Calculated properties

Ruddlesden-Popper Sr3Cr2O7
functional: r2SCAN+U
remark: the magnetic order is undecided
largest site-resolved magnetic moment: 1.65 μ_B
magnetisation μ0M: 0.00 T

Ca2FeIrO6 double perovskite
functional: r2SCAN+U
largest site-resolved magnetic moment: 3.91 μ_B
magnetisation μ0M: 0.00 T
ferromagnetic stabilization energy relative to the lowest competing magnetic order: -6 meV per magnetic atom